Calculated properties

Crystal; Symmetry; System; Method; Volume [Å³/atom]
trigonal ordered Ba0.5Sr0.5PtAs0.5P0.5; P-3m1, no. 164; 2 + 2 superlattice; PBEsol; 23.5